Computed values

Yb2NCl3 (P-1) | r²SCAN | mean Yb Bader volume: 15.4 Å3 | mean N Bader volume: 15.2 Å3 | mean Cl Bader volume: 30.0 Å3
CaY$_{2}$AgAu$_{2}$In$_{3}$ (Amm2, No. 38) | r²SCAN (remark: metallic, and in good metals electrons carry most of the heat) | Pugh's ductility index (B/G): 2.25 | speed of sound (longitudinal): 3.80 km/s | transverse acoustic velocity: 2.01 km/s | mean sound velocity v$_{m}$: 2.24 km/s | characteristic Debye temperature Θ: 235 K | minimum phonon thermal conductivity: 0.54 W m-1 K-1
CaAuSi (Pnma, No. 62) | r²SCAN | reflectance at 450 nm: 49 % | reflectance at 550 nm: 41 % | reflectance at 633 nm: 39 % | reflectance at 650 nm: 40 %
Ba2SrY2Cu2PtO10 (C2/m) | r2SCAN+U | volume: 14 Å³/atom